First-principles data

## PdAu2Zn in P4/mmm, tetragonal
r²SCAN results
states at Fermi level with spin-orbit coupling: 0.17 per eV per atom

## Ba6SbPo2I3 in C2/m
r²SCAN+rVV10 results
states at Fermi level with spin-orbit coupling: 0.38 per eV per atom